Simulation summary

Q: What does r²SCAN with HSE06 band edges give for a C atom occupying a Ge lattice site in zinc-blende GeSi (chemical potentials referenced to the elemental phases) (remark: not checked against measurements)?
A: The formation energy with Fermi level in mid gap is 1.75 eV and the most stable charge with Fermi level in mid gap is 0.00 e.

Q: What does rev-vdW-DF2 with HSE06 band edges give for Bi on Hf's site in HfZrO4 [P-1] (an ordered alloy, with the pure elements as reservoirs) (remark: not checked against measurements)?
A: The formation energy with Fermi level in mid gap is 7.83 eV and the most stable charge with Fermi level in mid gap is -1 e.

Q: What does rev-vdW-DF2 with HSE06 band edges give for a Ge atom occupying an Al lattice site in MgAl2O4 spinel [Fd-3m] (chemical potentials referenced to the elemental phases) (remark: not checked against measurements)?
A: The formation energy with Fermi level in mid gap is 4.26 eV and the most stable charge with Fermi level in mid gap is 1 e.

Q: What does HSE06 hybrid DFT give for a Ge atom occupying a Sc lattice site in ScAl7N8 [Cm] (chemically ordered alloy, elemental reservoirs (Δμi = 0 for all species)) (remark: a hybrid suits this metal reservoir poorly; not checked against measurements)?
A: The formation energy with Fermi level in mid gap is 2.36 eV, the most stable charge with Fermi level in mid gap is 1 e and the formation energy with Fermi level at valence band top (charge +1) is -0.33 eV.

Q: What does rev-vdW-DF2 with HSE06 band edges give for a B atom occupying an Y lattice site in C-type Y2O3 (8a site, 6-fold coordinated by O, average neighbour distance 2.28 Å, with elemental reservoirs) (remark: not checked against measurements)?
A: The formation energy with Fermi level in mid gap is 5.38 eV and the most stable charge with Fermi level in mid gap is 0.00 e.

Q: What does HSE06 hybrid DFT give for Pt in an interstitial position in Si2ON2 [Cmc2_1] (chemical potentials referenced to the elemental phases) (remark: a lower state may be missing; a hybrid suits this metal reservoir poorly; not checked against measurements)?
A: The formation energy with Fermi level in mid gap is 4.30 eV, the most stable charge with Fermi level in mid gap is 0.00 e, the formation energy with Fermi level at valence band top (charge +2) is 0.40 eV, the formation energy with Fermi level at valence band top (charge +1) is 1.77 eV, the formation energy with Fermi level at valence band top (charge 0) is 4.30 eV and the formation energy with Fermi level at valence band top (charge -2) is 13.29 eV.

Task: estimate the rev-vdW-DF2 with HSE06 band edges result for B in an interstitial position in trigonal YOF (chemical potentials referenced to the elemental phases) (remark: a lower state may be missing; an unsure finite-size correction; not checked against measurements).
Answer: formation energy with Fermi level in mid gap 2.30 eV and most stable charge with Fermi level in mid gap 3 e

Task: estimate the rev-vdW-DF2 with HSE06 band edges result for a Ti atom occupying an Al lattice site in zinc-blende AlP (chemical potentials referenced to the elemental phases) (remark: not checked against measurements).
Answer: formation energy with Fermi level in mid gap 0.89 eV and most stable charge with Fermi level in mid gap 1 e

Task: estimate the HSE06 hybrid DFT result for interstitial Mg in rhombohedral Sb2Te3 [R-3m] (with the pure elements as reservoirs) (remark: an unsure finite-size correction; a lower state may be missing; not checked against measurements).
Answer: formation energy with Fermi level in mid gap -0.56 eV, most stable charge with Fermi level in mid gap 2 e and formation energy with Fermi level at valence band top (charge +2) -0.99 eV

Task: estimate the rev-vdW-DF2 with HSE06 band edges result for a F atom occupying an O lattice site in ZnInGaO4 [R3m] (Wyckoff 3a site with 1 Ga + 3 Zn neighbours, mean distance 1.98 Å, chemical potentials set to the elemental phases) (remark: not checked against measurements).
Answer: formation energy with Fermi level in mid gap -1.83 eV and most stable charge with Fermi level in mid gap 1 e

Task: estimate the r²SCAN with HSE06 band edges result for a Sc atom occupying an In lattice site in bixbyite In2O3 (Wyckoff position 24d, 6 O neighbors, mean distance 2.19 Å, chemical potentials referenced to the elemental phases (Δμi = 0)) (remark: not checked against measurements).
Answer: formation energy with Fermi level in mid gap -4.79 eV and most stable charge with Fermi level in mid gap 0.00 e

Task: estimate the HSE06 hybrid DFT result for Ru on Zr's site in ZrO2 [P42/nmc] (with the pure elements as reservoirs) (remark: a hybrid suits this metal reservoir poorly; not checked against measurements).
Answer: formation energy with Fermi level in mid gap 8.97 eV, most stable charge with Fermi level in mid gap 0.00 e, formation energy with Fermi level at valence band top (charge +4) 2.32 eV, formation energy with Fermi level at valence band top (charge +1) 6.63 eV, formation energy with Fermi level at valence band top (charge 0) 8.97 eV and formation energy with Fermi level at valence band top (charge -1) 12.08 eV